Calculated properties

monoclinic F6 Mo1 Sr1 [C2/m] was studied in v2-sregTM, where its net magnetic moment equals 0.25 μB per atom.

KF5 [I41/amd] was studied in PET-MAD-S 1.6 (machine-learned potential) (remark: doubtful: it relaxed to a cell whose proportions differ from the given one's by over 8%), where its formation energy equals -0.96 eV per atom.

Cu2Sb-type MnAlGe [P4/nmm] (+0.5% uniaxial strain along [100]) was studied in GGA-PBEsol, where its net magnetic moment equals 0.59 μB per atom. In the lab, unstrained MnAlGe (Cu2Sb type, P4/nmm) shows a saturation moment per atom of 0.567 μB.

Within HSE03, tetragonal S1 Se3 Sn5 Te1 [I4mm] (+2% strain along the [001] axis, no transverse cell relaxation) is found to have a calculated band gap of 0.21 eV.